Simulation summary

crystal, symmetry, case, method, remark, result, measured
ScCuTe2, No. 113, -, HSE06, -, computed minimum direct band gap 1.017 eV; hole conductivity effective mass (directional harmonic mean) 0.244 m_0; G_VRH 27.88 GPa; polycrystalline Young's modulus (Hill) 71.31 GPa; single-crystal elastic constant C11 77.80 GPa; single-crystal elastic constant C12 38.90 GPa, -
AgCd2AlSe4, No. 121, -, PBEsol, without LO-TO splitting, highest-frequency Γ mode without LO–TO splitting 341 cm^-1, -
BaSr2Cd2O5, No. 12, -, HSE06, -, effective mass of electrons 0.32 m_0, -
TiRhPtAu, No. 47, in the unit cell of ZrRhPtAu, MS-B86bl, -, avg. Fermi velocity vF 2.876 10⁵ m/s, -
MgScCu2, Fm-3m, -1% biaxial strain in the (111) plane, r2SCAN, without LO-TO splitting, highest-frequency Γ mode without LO–TO splitting 288 cm^-1, -
InGa2P3, No. 119, -, LDA, -, computed minimum direct band gap 1.131 eV, -
W3Te5Se, Cm, -, rVV10, -, min. optical phonon freq. at Γ (imag. as negative) 27.88 cm^-1, -
AgInCl4, No. 82, -, PBEsol, without LO-TO splitting, highest-frequency Γ mode without LO–TO splitting 310 cm^-1, -
YZrB4, No. 191, -, PET-OMAD-S (machine-learned potential), without LO-TO splitting, highest-frequency Γ mode without LO–TO splitting 715 cm^-1, -
9R-zinc monosulfide, No. 160, -, HSE06, -, computed band gap 3.4 eV, "ZnS (phase not stated): band gap 3.66 eV (direct, bulk)"
CsBaBr3, No. 140, -, LDA, -, computed band gap 3.9 eV, -
ordered In0.5Ga0.5Sb0.5As0.5, No. 129, -, PBEsol, -, formation energy from the elements 0.0 eV per atom, -
Au2CuPSe4, I-4, -, MACE-MPA-0 (machine-learned potential), -, formation energy from the elements 0.0 eV per atom, -
TaPd2, No. 71, -1.5% axial strain in the [001] direction, r2SCAN, -, maximum distance from Ta to its first-shell neighbors 2.872 Å; ⟨ε⊥⟩ 0.465 %, -
MoNi2Al, No. 123, applied [110]–[001] shear of +4.5%, PBEsol, -, density of states within about 0.2 eV of the Fermi energy 0.769 states/eV per atom; avg. Fermi velocity vF 3.839 10⁵ m/s; strain energy Es 12.15 meV/atom; τ_shear 7.120 GPa, -
In2PbI3Cl3, No. 1, -, PBEsol, -, static dielectric constant 15, -